DFT (r2SCAN) gives the beryllium cadmium lead arsenide BeCdPb2As4 (I-42m, #121) a calculated band gap of 0.00 eV. DFT (PBEsol) predicts that the (010) surface of Ba2InPbP (P21/m) (7.1 Å film) has a density of states within about 0.2 eV of the Fermi level of 0.812 states/eV per atom.